With PBEsol+SOC, we obtain for uranium rhodium silicide (URh2Si2) in I4/mmm a density of states within about 0.4 eV of the Fermi energy of 1.261 states/eV per atom, a largest local spin magnetic moment μ_spin of 1.274 Bohr magnetons and a maximum absolute local orbital moment of 2.037 Bohr magnetons. In the lab, it shows an ordered moment of 1.95 μB (ThCr2Si2 type, for U).
With GGA-PBEsol, we obtain for intermetallic ZrTi2Pd5 in P4mm a density of states within about 0.4 eV of the Fermi energy of 0.713 states/eV per atom and a total-energy difference E − E(ordered Imm2) of 9.732 meV atom⁻¹.